[r²SCAN] Ru5AlGe4 in P4/mmm: states at the Fermi level per eV per atom of its element (Ru 4d) = 0.24, states at the Fermi level per eV per atom of its element (Al 3p) = 0.076, states at the Fermi level per eV per atom of its element (Ge 4s) = 0.053, states at the Fermi level per eV per atom of its element (Ge 4p) = 0.069